HgAs₂O₆ (space group P3̄1m, #162) by r²SCAN => cv at 298 K 0.355 J/g·K
BaAu2GeSe2S2 (space group C2) by r2SCAN+rVV10 => cv at 298 K 0.227 J/g·K
Cs₃NiF₇ (space group P4/mbm, #127) by r2SCAN+U => cv at 298 K 0.401 J/g·K
BaSrZn₂O₂Se₂ (space group P3m1, #156) by r²SCAN => cv at 298 K 0.333 J/g·K
Ba4Mg(CN2)4F2 (space group P21/c) by r²SCAN => cv at 298 K 0.450 J/g·K
thallium manganese trichloride (space group Pnma, #62) by r2SCAN+U+rVV10 => cv at 298 K 0.327 J/g·K
ZnNiF₅ (space group C2/c, #15) by r2SCAN+U => cv at 298 K 0.662 J/g·K
Na₂ZnB₆O₁₁ (space group C2/c, #15) by r²SCAN => cv at 298 K 0.799 J/g·K